Computed values

We ran r2SCAN+D3(BJ) on an ultrathin sheet of silicon disulfide (SiS₂) (180°-twisted bilayer with S directly above non-interfacial S) and found that its interlayer binding energy E_b of the two sheets is 0.302 J m⁻².
When an ultrathin sheet of PbAt₂ (parallel bilayer, At-on-Pb stacking) is calculated with rev-vdW-DF2, the interlayer binding energy E_b of the two sheets is 0.194 J m⁻².
We ran r2SCAN+D3(BJ) on an ultrathin sheet of In₂SeS (parallel bilayer, S-on-In stacking) and found that its interlayer binding energy E_b of the two sheets is 0.249 J m⁻².
When an ultrathin sheet of Ga₂TeSe (two monolayers stacked with a 180° twist, selenium over hollow sites) is calculated with PET-MAD-S 1.6+D3(BJ) (machine-learned potential), the interlayer binding energy E_b of the two sheets is 0.285 J m⁻².
We ran PET-MAD-S 1.6+D3(BJ) (machine-learned potential) on an ultrathin sheet of boron monoselenide (BSe) (2L, θ = 180°, Se atop Se) and found that its interlayer binding energy E_b of the two sheets is 0.214 J m⁻².
When a sheet of GeSb2Se4 (two layers, turned 180°, Se over Ge) is calculated with r2SCAN+rVV10, the interlayer binding energy E_b of the two sheets is 0.306 J m⁻².